Simulation summary

Formula	Space group	Method	Bulk modulus B$_0$ [GPa]
AgAlSiTe$_4$	I-4	DFT-r2SCAN	32